DFT results

At the HSE06//r²SCAN+rVV10 level, the reaction H(surface) + 1/2 F2(g) → F(surface) + 1/2 H2(g) on H-terminated Ge(111) surface, one H atop each top Ge atom, after F substitution of 4.8 H nm⁻² (1.25 nm² slab cell) (remark: r2SCAN+rVV10 missed its lab check on metals) shows a coverage-averaged reaction energy, 0 → this coverage of -3.05 eV.